Calculated properties

compound	system	method	interatomic distance r(Si-N) for the bond to the departing group [Å]	abs(ν_imag) [cm^-1]
the fifth transition state in the aqueous cleavage of the Si-N bond of Si(NH2)2(OH)-NHSiH3 (a cluster model of silicon nitride) by H3PO4	4 further explicit waters, etchant at 1 mol/L, associative path; at this point: 2 H transfers	B3LYP-D4/C-PCM	1.877	859